First-principles data

| formula | space group | system | functional | remark | γ_surf [J/m²] | experimental value |
|---|---|---|---|---|---|---|
| Ti2GaAl4Ge | C2/m | (100) surface | r²SCAN | - | 1.64 | - |
| ScIrO4 (10-2) | P21/c | - | r²SCAN | - | 1.45 | - |
| Ni3CuZn4 (301) | P4/mmm | without spin polarization | r²SCAN | - | 1.62 | - |
| W5Si6 | I4/mmm | (001) surface | r²SCAN | - | 2.43 | - |
| lithium calcium silicate (001) | I-42m | - | r²SCAN | may be polar | 2.23 | - |
| MgUHf22O24N16 (010) | Pm | - | r²SCAN | - | 1.29 | - |
| FePt2Zn (112) | I4/mmm | - | r²SCAN | - | 1.64 | - |
| hcp Pt | P63/mmc | (0001) surface | r²SCAN | - | 1.16 | Pt (Fm-3m): mean surface energy 2.28 J/m² (polycrystal) |